{"compound": "PdPtF₈", "space_group": "Imm2", "method": "HSEsol", "remark": "doubtful: the cell and its end members may not have kept one structure", "energy of mixing ΔE_mix (reference states: PdF₄ and PtF₄, both in space group I41md) [meV atom⁻¹]": -3.143}